## Na2Ba2B10O17(OH)2 in C2
r²SCAN results
valence-band separation Ev1 − Ev2: 0.30 eV